First-principles data

Within r2SCAN meta-GGA, Ti3Cu (Pm-3n) is found to have a density of 5.578 g/cm³, a mean distance to the nearest neighbour of 2.562 Å, a lattice constant a of 4.978 Å and a mean distance from the Cu site to its 12 nearest neighbours of 2.783 Å.